{"formula": "amorphous InGaZnO4 of low density (5.24 g/cm³)", "case": "O atom (neighbours Ga at 1.88 Å (which has 4 O), Ga at 1.92 Å (5 O), In at 2.11 Å (4 O); 3.41 Å from the defect) at an O vacancy (charge 0; the missing O was bonded to 2 In and 2 Zn; nearest metals In at 1.8 Å, In at 2.2 Å, Zn at 2.5 Å and Zn at 2.6 Å)", "xc": "HSE06 ΔSCF on r2SCAN geometries", "remark": "not checked against measurements; a learned potential made the glass", "O 1s BE shift vs. mean O BE of the defect-free film [eV]": -0.16}